Calculated properties

Tl4BaI6 (P4/mnc); r2SCAN+rVV10; E_form -1.03 eV per atom
Li3ScP2 (P-3m1); HSE06 with spin-orbit coupling; signed inversion gap at the HSE06 level (positive if normal, negative if inverted) 1.62 eV; SOC-included electronic gap at the HSE06 level 0.43 eV; topologically nontrivial band gap calculated with HSE06 0.00 eV
MS2-LiB (P63/mmc); r2SCAN+rVV10; E_form -0.18 eV per atom
NaH2Se(SeH) (P21); a fit to the RPA's screening (on r2SCAN's bands); screening wavenumber 1.11 Å⁻¹